Simulation summary

compound  space group  functional  average Bader charge of Mg [e]  average Bader charge of Ru [e]  average Bader charge of Ge [e]
MgRuGe2  Cmcm, #63  r²SCAN  1.60  -1.00  -0.30